Calculations on MgHfSi (P63/mmc) with WC yield a heat of formation of -0.2 eV atom⁻¹.
Calculations on Ti3Nb3Al2C4 (P3m1) with DFT-PBE (remark: doubtful: it includes the strain energy of another functional's geometry) yield a heat of formation of -0.7 eV atom⁻¹.
With DFT-PBE, we obtain for CrGa2O4 (Fd-3m) (remark: not the ground state) a heat of formation of -1.6 eV atom⁻¹.
With vdW-DF-C09, we obtain for indium(III) fluoride (Pm-3m) a heat of formation of -2.5 eV atom⁻¹. Experimentally, InF3 (R-3c) has a formation enthalpy of -1189.9 kJ/mol (298 K).
With PET-OMAD-S (machine-learned potential), we obtain for ordered Ga0.25Sc0.75N (C2/m) a heat of formation of -1.6 eV atom⁻¹.
Calculations on α-quartz SiO2 (P3221) with WC (remark: doubtful: it includes the strain energy of another functional's geometry) yield a heat of formation of -2.8 eV atom⁻¹. Measurements on it find a formation enthalpy of -910.7 kJ/mol (c II, 298.15 K, crystalline form stable below 848 K).
With DFT-PBE, we obtain for LuVFe5Al6 (Imm2) a heat of formation of -0.3 eV atom⁻¹.
With DFT (LDA), we obtain for ordered Hf0.25Ti0.75 (P-6m2) a heat of formation of 0.0 eV atom⁻¹.
With rVV10, we obtain for MoPtS3Se (Pm) a heat of formation of -0.4 eV atom⁻¹.
With revTPSS, we obtain for Ta3Co3Ge2Si (P-6) (remark: doubtful: it includes the strain energy of another functional's geometry) a heat of formation of -0.5 eV atom⁻¹.
With DFT-r2SCAN, we obtain for HfMoN2 (P-3m1) a heat of formation of -1.1 eV atom⁻¹.
With DFT (LDA), we obtain for Nb2AgCu (P4mm) a heat of formation of 0.2 eV atom⁻¹.